Computed values

HgZnSSe (R3m) by Stillinger-Weber (force field) (remark: without LO-TO splitting) → highest-frequency Γ mode without LO–TO splitting 408 1/cm
Fe2PtNi (Pmmm) by SevenNet-l3i5 (machine-learned potential) (remark: doubtful: it relaxed to a cell whose proportions differ from the given one's by over 8%; without LO-TO splitting) → highest-frequency Γ mode without LO–TO splitting 281 1/cm